Calculated properties

free-standing (001) slab of tetragonal (P42/nmc) HfO₂ with 6 cation layers, indexed in a 3.6 × 3.6 × 5.2 Å basis, double-sided HCl adsorption, 2 per side per 25 Å² cell by HSE06 on r²SCAN+rVV10 geometries (remark: not checked against measurements; the bare film is only metastable; sensitive to the arrangement of H) -> ionization energy shift with respect to the bare film (referenced to the bulk band edge, average of both faces) 0.92 eV